First-principles data

When Cs2BaPu2O7 (space group I4/mmm) is calculated with r2SCAN, the effective mass of electrons in the (001) plane is 17 mₑ.
We ran r2SCAN on Na<sub>3</sub>Tm<sub>3</sub>ZrS<sub>8</sub> (space group R-3m, rhombohedral) and found that its effective mass of electrons in the (001) plane is 0.71 mₑ and its electron m* (∥ c) is 1.7 mₑ.
When UCl3·7H2O (space group P-1, triclinic) is calculated with r2SCAN+rVV10, the electron m* at 11° relative to [11−1] is 0.74 mₑ, the electron m* at 17° relative to [111] is 0.78 mₑ and the electron m* at 10° relative to [1−10] is 0.82 mₑ.
When Sn<sub>3</sub>S<sub>2</sub>I<sub>2</sub> (space group C2/m, monoclinic) is calculated with r2SCAN+rVV10, the effective electron mass in the b direction is 0.21 mₑ, the effective mass of electrons at an angle of 22° to the crystallographic c axis is 0.27 mₑ and the electron m* at 17° relative to [101] is 0.39 mₑ.
When C<sub>28</sub>H<sub>22</sub>N<sub>2</sub>Nd<sub>2</sub>O<sub>18</sub> (space group P-1, triclinic) is calculated with r2SCAN+rVV10, the electron m* at 28° relative to [1−10] is 8.9 mₑ, the electron m* at 15° relative to [11−1] is 15 mₑ and the electron m* at 20° relative to [111] is 35 mₑ.
When K<sub>2</sub>ScSbTe<sub>4</sub> (space group P2/m, monoclinic) is calculated with r2SCAN+rVV10, the effective electron mass in the b direction is 0.25 mₑ, the electron effective mass along a direction 6° from [100] is 0.43 mₑ and the electron effective mass at 6° from c* is 1.5 mₑ.
We ran r2SCAN on Ba2Cu2CmNbO8 (space group P4/mmm) and found that its effective mass of electrons in the (001) plane is 0.75 mₑ and its electron m* (∥ c) is 5.9 mₑ.
We ran r2SCAN+rVV10 on Fr2SnAs2S6 (space group P-3m1) and found that its effective mass of electrons in the (001) plane is 0.17 mₑ and its electron m* (∥ c) is 6.7 mₑ.
When CsNaAl<sub>2</sub>Br<sub>8</sub> (space group R-3, rhombohedral) is calculated with r2SCAN+rVV10, the effective mass of electrons in the (001) plane is 0.36 mₑ and the electron m* (∥ c) is 0.42 mₑ.
When MnFe<sub>3</sub>(PO<sub>4</sub>)<sub>4</sub> (space group Pm, monoclinic) is calculated with r2SCAN+U, the effective electron mass in the b direction is 0.99 mₑ and the effective mass of electrons along the crystallographic a axis is 8.3 mₑ.
When Rb<sub>2</sub>CrPu<sub>3</sub>O<sub>12</sub> (space group C2/m, monoclinic) is calculated with r2SCAN, the m<sub>e</sub>* (8° from a*) is 2.5 mₑ, the effective electron mass in the b direction is 3.4 mₑ and the effective mass of electrons at an angle of 8° to the crystallographic c axis is 5.8 mₑ.
When Y2CrO5 (space group Pnma) is calculated with r2SCAN+U, the electron m* (∥ c) is 4.2 mₑ and the effective electron mass in the b direction is 29 mₑ.
We ran r2SCAN on Ba<sub>3</sub>Rh<sub>2</sub>MoO<sub>9</sub> (space group P6<sub>3</sub>/mmc, hexagonal) and found that its effective mass of electrons in the (001) plane is 9.5 mₑ and its electron m* (∥ c) is 5.8 mₑ.
When SrTl<sub>2</sub>Po<sub>2</sub> (space group R-3m, rhombohedral) is calculated with r2SCAN+rVV10, the effective mass of electrons in the (001) plane is 0.27 mₑ and the electron m* (∥ c) is 0.48 mₑ.
We ran r2SCAN+rVV10 on C11H10N2O4 (space group P-1) and found that its electron effective mass along a direction 18° from [100] is 2.3 mₑ, its electron m* at 8° relative to [11−1] is 5.1 mₑ and its electron m* at 13° relative to [1−1−1] is 46 mₑ.
We ran r2SCAN+rVV10 on FrPu<sub>2</sub>Cl<sub>6</sub> (space group C2/m, monoclinic) and found that its effective electron mass in the b direction is 10 mₑ and its effective mass of electrons along the crystallographic a axis is 27 mₑ.